Calculated properties

crystal & case & method & remark & mean length of the stretching bonds [Å] \\
\hline
a-SiO$_2$ terminated by OH at an areal density of 4.1 nm⁻² & band of the O-H stretch of weakly hydrogen-bonded OH bonded to Si (one mode per cell) at the reacting site before the step O-H* + HfCl4 → O-HfCl3* + HCl, 1.5 nm² cell & rev-vdW-DF2 & one small patch, and a learned potential made the glass & 0.978 \\
H-covered Si(001)-2×1 & band of the Si-H stretch of SiH bonded to three Si (2 modes per cell) at the reacting site before the step BH3(g) + H* → BH2* + H2(g) (at a surface Si atom), 2.4 nm² cell & PBEsol & - & 1.506 \\